{"compound": "K₂TeCl₄", "space_group": "I4/mmm, no. 139", "method": "r²SCAN", "static dielectric constant κ": 6.7}
{"compound": "Mg₂CaS₃", "space_group": "C2/m, no. 12", "method": "r²SCAN", "static dielectric constant κ": 13.7}
{"compound": "LiNbO3-type zinc metatitanate", "lab value": "ZnTiO3 (R-3): static permittivity 19 (ceramic, at 10 GHz)", "method": "r2SCAN+D3(BJ)-ATM", "static dielectric constant κ": 33.3}
{"compound": "SrPbAlTaO6", "space_group": "F-43m", "method": "GGA-PBEsol", "static dielectric constant κ": 68.9}
{"compound": "K₄H₃F", "space_group": "I4/mmm, no. 139", "method": "GGA-PBEsol", "static dielectric constant κ": 7.7}
{"compound": "BZO", "space_group": "I4/mcm, no. 140", "system": "strained +4.5% in shear between [110] and [001]", "lab value": "unstrained BaZrO3 (perovskite, Pm-3m): static permittivity 43 (298 K)", "method": "r2SCAN+D3(BJ)-ATM", "static dielectric constant κ": 48.7}
{"compound": "PbLi₂Rb₂O₄", "space_group": "C2/m, no. 12", "method": "r²SCAN", "static dielectric constant κ": 11.0}
{"compound": "AlSc₂LuO₆", "space_group": "R3, no. 146", "method": "GGA-PBEsol", "static dielectric constant κ": 17.6}
{"compound": "Zn₃MgSTe₂Se", "space_group": "Pmm2, no. 25", "method": "GGA-PBEsol", "remark": "doubtful", "static dielectric constant κ": 10.3}
{"compound": "magnesium selenide", "space_group": "F4̄3m, no. 216", "system": "fixed MgPo cell", "method": "r²SCAN", "static dielectric constant κ": 12.2}
{"compound": "GaIn₃Mg₂O₈", "space_group": "R3̄m, no. 166", "system": "-1.2% isotropic strain within the (112̄0) plane", "method": "GGA-PBEsol", "static dielectric constant κ": 10.0}
{"compound": "NaIrS2", "space_group": "P-3m1", "method": "r²SCAN", "static dielectric constant κ": 10.5}
{"compound": "MgCu2SiSe4", "space_group": "Pmn21", "system": "+4.5% shear strain between [010] and [100]", "method": "GGA-PBEsol", "remark": "doubtful", "static dielectric constant κ": 10.4}
{"compound": "SnZn₃Se₄", "space_group": "I4̄2m, no. 121", "method": "GGA-PBEsol", "static dielectric constant κ": 13.6}
{"compound": "Mg2AlGa3O8", "space_group": "R-3m", "method": "r²SCAN", "static dielectric constant κ": 9.2}
{"compound": "cadmium metaborate", "space_group": "Cccm, no. 66", "system": "uniaxial strain ε = -1.6% along [100]", "method": "r²SCAN", "static dielectric constant κ": 10.2}
{"compound": "CdZnSr₂O₂Te₂", "space_group": "Cm, no. 8", "method": "r²SCAN", "static dielectric constant κ": 11.9}
{"compound": "Cd₂SiS₄", "space_group": "I4̄2m, no. 121", "system": "uniaxial strain ε = +2% along [100]", "method": "r²SCAN", "static dielectric constant κ": 8.7}
{"compound": "BiTeF", "space_group": "P6₃mc, no. 186", "method": "r²SCAN", "static dielectric constant κ": 40.4}
{"compound": "In₃AlMg₂O₈", "space_group": "R3̄m, no. 166", "method": "r²SCAN", "static dielectric constant κ": 9.2}
{"compound": "AlGaSSe₂", "space_group": "Cc, no. 9", "method": "r²SCAN", "static dielectric constant κ": 8.8}
{"compound": "NaCP", "space_group": "Cc, no. 9", "method": "GGA-PBEsol", "static dielectric constant κ": 10.0}
{"compound": "RuYNaH₆", "space_group": "F4̄3m, no. 216", "method": "r²SCAN", "static dielectric constant κ": 11.8}
{"compound": "Sn₂GeSiO₈", "space_group": "Imm2, no. 44", "method": "GGA-PBEsol", "remark": "doubtful", "static dielectric constant κ": 24.9}
{"compound": "MgNaBO₃", "space_group": "P1̄, no. 2", "method": "r²SCAN", "static dielectric constant κ": 6.4}
{"compound": "Ga3AlPAs3", "space_group": "Pmm2", "method": "r²SCAN", "static dielectric constant κ": 12.2}
{"compound": "scandium sesquisulfide", "space_group": "R3̄, no. 148", "method": "r²SCAN", "static dielectric constant κ": 18.8}
{"compound": "AlGaS₃", "space_group": "Cc, no. 9", "method": "r²SCAN", "static dielectric constant κ": 8.6}
{"compound": "Al₂CdBa₂O₆", "space_group": "C2/m, no. 12", "method": "r²SCAN", "static dielectric constant κ": 18.1}
{"compound": "PdSrH₄", "space_group": "Immm, no. 71", "method": "GGA-PBEsol", "static dielectric constant κ": 12.5}
{"compound": "LiScBaSSe₂", "space_group": "Cmcm, no. 63", "system": "+2% isotropic strain within the (100) plane", "method": "r²SCAN", "static dielectric constant κ": 19.1}
{"compound": "alpha-cristobalite germanium oxide", "system": "+3% isotropic strain within the (110) plane", "lab value": "unstrained GeO2 (phase not stated): static permittivity 7.44 (in the basal plane, 298 K, infrared)", "method": "r2SCAN+D3(BJ)-ATM", "static dielectric constant κ": 5.3}